DFT results

At the r2SCAN level, (011) cleavage of titanium silicide (TiSi2) (Cmcm, #63) (C49 structure, a < c < b, corrugated cleavage plane with the two sides interlocking by 0.40 Å, Si-terminated on both sides) (remark: this cut was chosen for its relaxed work, and a flat one may break fewer bonds) shows a rigid separation energy (at a rigid opening of 0.15 Å) of 0.135 J/m², a rigid separation energy (at a rigid opening of 0.3 Å) of 0.469 J/m², a rigid separation energy (at a rigid opening of 0.45 Å) of 0.920 J/m², a rigid separation energy (at a rigid opening of 0.6 Å) of 1.420 J/m², a rigid separation energy (at a rigid opening of 0.8 Å) of 2.064 J/m² and a rigid separation energy (at a rigid opening of 1.05 Å) of 2.648 J/m². At the PBEsol level, random substitution of aluminum by titanium in intermetallic RhAl (Pm-3m, #221) (6.1 defects per 100 lattice sites, i.e. 12% of the Al sublattice) shows a root-mean-square displacement of the atoms from their lattice sites of 0.02 Å and a largest principal strain against the perfect crystal at equal volume (in any cell, uncertain by up to 2 points) of 0.2 %. At the r2SCAN+rVV10 level, the Rh(111) surface carrying 12.1 adsorbed nitrogen atoms per nm², with no termination before adsorption (surface unit cell of 0.75 nm²) (remark: a rebuilt layer, which a real surface needn't reach; from a provisional projection; r2SCAN+rVV10's magnetism here may be an artefact) shows a mean N-Rh ICOHP (added N bonded to 3 Rh) of -4.93 eV and a mean N-Rh bond order ICOBI (added N bonded to 3 Rh) of 0.74. At the HSE06 on r2SCAN geometries level, interstitial V at the 90° Shockley partial in Si (Fd-3m) (Burgers vector 1/6⟨112⟩, line along ⟨110⟩, glide plane (111), core structure: glide set, with the single-period reconstruction, one defect per 15.4 Å of line) (remark: the same calculation in r2SCAN missed its lab check; the clean core has a lower form, which was corrected for) shows a binding energy to the dislocation (positive if they attract, charge +1) of 0.22 eV, a binding energy to the dislocation (positive if they attract, charge +2) of 0.22 eV and a binding energy to the dislocation (positive if they attract, charge 0) of 0.61 eV. According to r2SCAN on HSE06 geometries, gallium-site magnesium next to gallium-site zinc in beta-Ga2O3 (C2/m, #12) (charge -1, spin 1/2, on the Ga site with 4 O at a mean 1.84 Å and the Ga site with 6 O at a mean 2.00 Å, about C1 symmetry, nucleus: Ga with 4 O at 1.83 to 1.87 Å, 3.36 Å from the atom with the most spin) (remark: the isotropic part lacks core polarization; in a test radical the isotropic part was over 25% off the all-electron value) has an isotropic ⁶⁹Ga hyperfine coupling a of -19.6 MHz and an axial ⁶⁹Ga hyperfine coupling b (A∥ = a + 2b) of 0.57 MHz. At the r2SCAN+rVV10//rev-vdW-DF2 level, (CH3)2NNH2 adsorbed on Ru(0001) precovered with 3.1 Me-amd per nm² (1.59 nm² cell, Me-amd: N,N'-dimethylacetamidinate) (remark: the same calculation in rev-vdW-DF2 missed its lab check on clean surfaces; the clean surface's cell may differ in width) shows a change in adsorption energy from the clean surface (positive if weaker) of 1.45 eV. According to HISS, oxygen-site nitrogen in monoclinic ZrO2 (P2_1/c, #14) (O site with 3 Zr ligands, mean bond length 2.09 Å, net spin moment 1 μB when the charge is +2 and 0 μB when it is +1, metastable geometry at charge +1) (remark: it has rearranged away from the named sites; one charge is never the lowest (negative U); such values missed their lab check) has an emission width at 0 K (electron capture at charge +2) of 0.46 eV. According to ωB97X-D3(BJ), the product complex of the gas-phase ligand exchange Sb(N(CH3)2)3 + AlCl3 → Sb(N(CH3)2)2Cl + Al(N(CH3)2)Cl2 (singlet) has an entropy at 298 K and 1 bar relative to the separated reactants of -203.2 J/(mol K), a N-Al distance (additional bond between the two reactants) of 1.94 Å, a N-Al Mayer bond order (additional bond between the two reactants) of 0.68 and a total Hirshfeld charge on the first reactant's atoms of 0.32 e. According to DD-PBE0 on HSE06 geometries, aluminum-site iridium in aluminum nitride (AlN) (charge -2, spin 1, about C3v symmetry, nucleus: N with 3 Al at 1.82 to 1.83 Å and 1 Ir at 2.25 Å, 2.25 Å from the atom with the most spin, mean of 3 alike) has an isotropic ¹⁴N hyperfine coupling a of 7.88 MHz, an axial ¹⁴N hyperfine coupling b (A∥ = a + 2b) of 1.82 MHz, a quadrupole coupling eQVzz/h of ¹⁴N of 1.22 MHz and a net spin on the atom (in its Voronoi cell) of 0.082 electrons. At the r2SCAN+rVV10 level, layered hexagonal (held flat) Zn0.67Mg0.33O with Ca on 16.7% of the cation sites (stress-free, one quasi-random Zn24Mg16Ca8O48 cell) (remark: not checked against measurements) shows a lattice constant a of 3.528 Å and a lattice constant c of 4.399 Å. According to r2SCAN, a Ga atom (bonded to 5 O; 3.58 Å from the defect) at an O vacancy (charge +2; the missing O was bonded to 2 In and 1 Ga; nearest metals In at 2.3 Å, Ga at 2.7 Å, In at 2.8 Å, Ga at 3.1 Å and Ga at 3.3 Å) in amorphous indium gallium zinc oxide with an atomic ratio of In:Ga:Zn = 1:4:1 (remark: such values missed their lab check; a learned potential made the glass; the sign means little, as η is near 1) has a quadrupole coupling C_Q of ⁷¹Ga of 14.6 MHz and a field-gradient asymmetry η of 0.90. According to r2SCAN, V_O with added N near the a-HfO2/a-SiO2 interface (model 2) (1.0 Å into the a-HfO2 from interface 1) (remark: one site in one model; a metastable level in HSE06; includes a wider rearrangement of the stack; the same calculation in HSE06 missed its lab check) has a transition level above valence band of amorphous HfO2 (+3/+2) of 0.90 eV. According to r2SCAN, S_i diffusion in molybdenum silicide (MoSi2) (I4/mmm, #139) (at the highest-energy saddle point for 3D diffusion, S coordinated by 4 Si and 4 Mo) has a vibrational energy ħω of S in the fixed host (lower of two modes across the path) of 34 meV and a vibrational energy ħω of S in the fixed host (higher of two modes across the path) of 36 meV. According to harmonic transition-state theory on rev-vdW-DF2, the elementary step Al(CH3)2(ads) + ZrBr4(ads) → Al(CH3)2Br(ads) + ZrBr3(ads) on Al-terminated D0_23 ZrAl3(110) (remark: this method missed its lab check on barriers) has a log10 of the forward rate constant in s⁻¹ (200 °C, per site at unit coverages) of 5.7, a log10 of the forward rate constant in s⁻¹ (300 °C, per site at unit coverages) of 6.8, a log10 of the forward rate constant in s⁻¹ (400 °C, per site at unit coverages) of 7.6 and a log10 of the backward rate constant in s⁻¹ (300 °C, per site at unit coverages) of 9.7. According to HSE06-D3(BJ)//r2SCAN+rVV10, the reaction O-H* + Sn(hmds)2 → O-Sn(hmds)* + SiMe3(NHSiMe3) (first ligand exchange; hmds = bis(trimethylsilyl)amido) on hydroxylated rutile SnO2(110) with 4.7 terminal OH and 4.7 bridging OH per nm² (surface cell area 1.29 nm²) (remark: not checked against measurements; other bonds change too; sensitive to the slab's thickness) has a reaction energy (from the separated reactants to the separated products) of -0.94 eV, a reaction energy (from the separated reactants to the adsorbed products, before desorption) of -1.98 eV and a desorption energy of the gaseous product of 1.04 eV. According to r2SCAN, lanthanum oxide (La2O3) (P-3m1, #164) (A-type structure, pulled in tension along [2-1-10], other stress components fully relaxed) (remark: past the first instability in r2SCAN) has a distance between the La-O neighbours that the load stretches most (at 22.5% tensile strain) of 3.174 Å, a distance between the La-O neighbours that the load stretches most (at 25% tensile strain) of 3.201 Å and a distance between the La-O neighbours that the load stretches most (at 27.5% tensile strain) of 3.181 Å. At the PBEsol ΔSCF on r2SCAN+rVV10 geometries level, a C atom (in C3H11AlNO3; bonded to 3 H and N; one of 3 alike) of the adsorbed product of the step O-AlH2(NMe3)* + O3 → O-AlH(NMe3)(OOOH)* (earlier: AlH3(NMe3) binds at O-H and loses H as H2) on OH-terminated α-cristobalite SiO2(101) bearing 4.9 single Si–OH groups per square nanometer (adsorbed at a surface density of 0.61 × 10¹⁴ per cm²) (remark: not checked against measurements; the product may have lower forms) shows a core-level C 1s binding-energy shift (relative to C bonded to 3 H and N in gaseous AlH3(NMe3)) of 0.09 eV. At the LAK on r2SCAN geometries level, MgZnO2:Ce (space group Pmc2₁) with Ce substituting 12.5% of Mg, [Ce_Mg] = 2.6×10²¹ cm⁻³ (long-range-ordered alloy, regularly spaced neutral dopants, constrained to the pristine r2SCAN cell, no SO coupling) (remark: the same calculation in HSE06 missed its lab check) shows a theoretical change in the band gap (undoped host with as many electrons in jellium) of -0.029 eV, a rise of the absorption edge (undoped host with as many electrons in jellium) of 1.556 eV, an optical effective mass (undoped host with as many electrons in jellium) of 0.595 m_e and a unscreened plasma energy (undoped host with as many electrons in jellium) of 2.48 eV. According to DD-r2SCAN, aluminum-site gallium next to aluminum-site yttrium in α-Al2O3 (most favourable atomic arrangement for each defect charge) (remark: not checked against measurements) has a relaxation volume (charge -2, Fermi level at the valence band top) of 29.5 Å³, a relaxation volume (charge -2, Fermi level at the conduction band bottom) of 13.4 Å³, a slope of the formation energy with tensile biaxial strain in the (001) plane (charge -2, Fermi level at the valence band top) of -1062 meV/% and a slope of the formation energy with tensile strain under uniaxial stress along [100] (charge -2, Fermi level at the valence band top) of -375 meV/%. According to PBEsol, Ca-W co-doped m-Hf0.5Zr0.5O2 (P21/c), 3.12 cat% Ca and 3.12 cat% W (zero external stress, random alloy modelled by one Hf15Zr15CaWO64 SQS) (remark: not checked against measurements) has an energy relative to the polar Pca21 phase of -50.3 meV per formula unit. At the r2SCAN molecular dynamics level, a recoiling N atom in Si2N2O (sinoite structure, axes c < b < a, bonded to 3 Si, 200-atom cell at 0 K, kicked along [0.24 -0.08 -1], 35° from pointing at a bonded neighbour, on a line that passes 1.0 Å from the Si atom 1.4 Å ahead, one trajectory after a recoil of 20.6 eV) shows a distance of the struck atom from its site (at 292.48 fs) of 2.91 Å. According to r2SCAN, an oxygen vacancy defect next to interstitial hydrogen in ordered Hf0.5Zr0.5O2 (Pc, #7) (O position, neighbour shell 1 Hf + 2 Zr averaging 2.11 Å, spin moment 0 μB at q = -1, 1 μB at q = -2, metastable at q = -1) (remark: this method missed its lab check) has a transition level above valence band (-1/-2) of 4.22 eV and a transition level below conduction band (-1/-2) of 0.24 eV. According to optB88-vdW//rev-vdW-DF2, RuF5 adsorbed on RuAl(110) exposing both Al and Ru atoms (remark: the same calculation in rev-vdW-DF2 missed its lab check) has an adsorption energy (negative if bound) of -5.67 eV and a formation energy (against Ru(s), HF(g) and H2(g)) of -1.66 eV. According to r2SCAN molecular dynamics, one impact of a neutral 25 eV Ar atom on (001) surface of aminated monoclinic HfO2 with bridge-bonded NH2 (3.8 nm⁻²) and bridge-bonded OH (3.8 nm⁻²) (normal incidence (θ = 0°), target point 0.1 Å from the highest Hf atom, passing 1.90 Å from H 1.2 Å above the top and 1.82 Å from N 0.4 Å above the top, slab held at 0 K, depth below the uppermost host atom (negative values above it)) (remark: one trajectory, not a mean) has a kinetic energy of the slab (at 1.2 fs) of 0.00 eV, a kinetic energy of the slab (at 7.1 fs) of 0.00 eV, a kinetic energy of the slab (at 13 fs) of 0.02 eV, a kinetic energy of the slab (at 19 fs) of 0.20 eV, a kinetic energy of the slab (at 25.1 fs) of 0.92 eV and a kinetic energy of the slab (at 32 fs) of 3.78 eV.